Simulation summary

We ran r²SCAN on MnCoGe (P-62m) and found that its mean interband ε2 from 800 to 2500 nm is 22.
We ran r²SCAN on Ta$_{4}$GeB$_{3}$ (P6$_{3}$/mmc) and found that its mean interband ε2 from 800 to 2500 nm is 31.
When the La-Pd-Bi compound La$_{2}$Pd$_{9}$Bi (P4/mmm) is calculated with r²SCAN, the mean interband ε2 from 800 to 2500 nm is 28.
We ran r²SCAN on Ti6C4Sb (Cmcm) and found that its mean interband ε2 from 800 to 2500 nm is 31.